Calculated properties

We ran DFT-r2SCAN on NiGaSi (Pnma) and found that its compression modulus is 143 GPa. When tetragonal ordered Sc2Mg0.5Zn0.5Cu2 (P4/m, #83) is calculated with DFT-r2SCAN, the compression modulus is 82 GPa. When rhombohedral NdLiSe2 (R-3m, #166) is calculated with r2SCAN+rVV10, the compression modulus is 43 GPa. We ran r2SCAN+rVV10 on Mn4GaSe4S4 (F-43m) and found that its compression modulus is 64 GPa. We ran DFT-r2SCAN on trigonal AlCd2Pt5Si7 (P3m1, #156) and found that its compression modulus is 124 GPa. We ran r2SCAN+rVV10 on KTlHg2S4 (I222) and found that its compression modulus is 25 GPa. We ran r2SCAN+rVV10 on MoGa6Al7Sb6As7S (R3) and found that its compression modulus is 63 GPa. We ran DFT-r2SCAN on monoclinic Cu3BiAg3O8 (C2/m, #12) and found that its compression modulus is 121 GPa. When KCa2PdSbO6 (C2/c) is calculated with r2SCAN+rVV10, the compression modulus is 78 GPa. When triclinic Al10Zn3Ca3Te20 (P1, #1) is calculated with DFT-r2SCAN, the compression modulus is 29 GPa. We ran DFT-r2SCAN on orthorhombic Zr3Si2AsS3 (Pmmn, #59) and found that its compression modulus is 128 GPa. We ran DFT-r2SCAN on α-AlNaO2 and found that its compression modulus is 155 GPa. When Ce7O12 (R-3) is calculated with DFT-r2SCAN, the compression modulus is 146 GPa. We ran DFT-r2SCAN on cubic PaSmO4 (Fd-3m, #227) and found that its compression modulus is 201 GPa. We ran r2SCAN+rVV10 on triclinic NH4Mo3S6·NH3 (P-1, #2) and found that its compression modulus is 47 GPa. When wakefieldite (VYO4) is calculated with r2SCAN+rVV10, the compression modulus is 144 GPa. When it is measured, the bulk modulus is 138 GPa.